Simulation summary

Formula  Symmetry  Theory  Remark  Energy of mixing from TiNbRu2 and TiAlRu2 in the P4/mmm structure [meV/atom]
Ti3Nb2AlRu6  C2/m, monoclinic  BLYP  doubtful: it includes the strain energy of another functional's geometry  -56.60